Within r2SCAN, Cd3 Se1 Te2 (space group No. 164) (remark: without LO-TO splitting) is found to have a highest Γ-point phonon frequency of 140 1/cm.